DFT results

* C54-TiSi2, pressurized to 16 GPa: PBE density of electronic states g(E) within roughly 0.2 eV on either side of the Fermi level 0.340 states/eV per atom
* SnMg6As (space group Amm2): PW91 density of electronic states g(E) within roughly 0.2 eV on either side of the Fermi level 0.373 states/eV per atom
* PbSiGe2 (space group R3m): LDA+SOC density of electronic states g(E) within roughly 0.2 eV on either side of the Fermi level 0.140 states/eV per atom
* Ti4CN3 (space group Cmmm): AM05 density of electronic states g(E) within roughly 0.2 eV on either side of the Fermi level 0.350 states/eV per atom
* Zr6CN3 (space group R3): LDA density of electronic states g(E) within roughly 0.2 eV on either side of the Fermi level 0.591 states/eV per atom
* LaVMo2 (space group P2/m), on the lattice of HfVMo2: PBE density of electronic states g(E) within roughly 0.2 eV on either side of the Fermi level 0.999 states/eV per atom, mean carrier speed at the Fermi energy 3.299 10⁵ m/s
* Sn2ZrHfTe8, sheet, strained +1.5% along both in-plane axes: r2SCAN density of electronic states g(E) within roughly 0.2 eV on either side of the Fermi level 0.217 states/eV per atom, total energy per atom referenced to zero strain 3.593 meV atom⁻¹, mean in-plane stress (σxx + σyy)/2 (negative in compression) 0.842 N/m
* PtNiSi2 (space group Pmn21): PBEsol density of electronic states g(E) within roughly 0.2 eV on either side of the Fermi level 0.290 states/eV per atom